| Compound | Space group | Method | Volume per atom [Å³ per atom] |
|---|---|---|---|
| L11 PdPt | - | EAM (force field) | 14.7 |
| ordered InTe₀.₅S₀.₅ | Fmmm | PBEsol | 28.1 |